Computed values

Formula & Method & Remark & Log10 of an upper bound on the high-pressure rate constant in s⁻¹ (200 °C) & Log10 of an upper bound on the high-pressure rate constant in s⁻¹ (300 °C) & Log10 of an upper bound on the high-pressure rate constant in s⁻¹ (400 °C) \\
\hline
gas-phase reaction Sb(vinyl)3 → Sb(vinyl)2 + vinyl & a collision-limit estimate on r²SCAN-D4//PBE0-D3(BJ) & not checked against measurements & -7.3 & -2.7 & 0.4 \\